optB86b-vdW gives the 2D heterojunction of monolayer WSe₂ and polar α-In₂Se₃-structured monolayer In₂S₃ (2×2 overlayer on a (√3×√3)R30° polar substrate strained to fit, octahedral side up, substrate P↓ (away from WSe₂)) (remark: not checked against measurements; rough, as the gap is nearly or fully closed) a valence band edge of WSe2 relative to the vacuum below the polar layer of -4.297 eV, a conduction band offset (WSe2's edge minus the polar layer's) of 1.641 eV and a conduction band edge of WSe2 relative to the vacuum below the polar layer of -2.660 eV.